When Pt substituting for Rh (site 2 of 2) in NbRh (P2/m) (1 in 12) is calculated with mBEEF (remark: doubtful: it includes the strain energy of another functional's geometry), the substitution energy is -0.66 eV.

When an Ir dopant on a Rh site in RhTe₆I₃ (R3̄c) (sublattice concentration 1/4) is calculated with MACE-MPA-0 (machine-learned potential) (remark: doubtful: it includes the strain energy of another functional's geometry), the substitution energy is 0.33 eV.

When a Ga dopant on a Sn site (11-fold site) in LaRhSn₅ (P4/mmm) (sublattice concentration 1/20) is calculated with r2SCAN meta-GGA (remark: doubtful: the cells may differ in a second way, such as a distortion that only some of them made, so their differences needn't come from the stated change), the substitution energy is -0.42 eV.

We ran PET-OMat-S (machine-learned potential) on a Mo dopant on a Fe site in ScFeC₂ (P4/nmm) (sublattice concentration 1/8) and found that its substitution energy is 1.38 eV.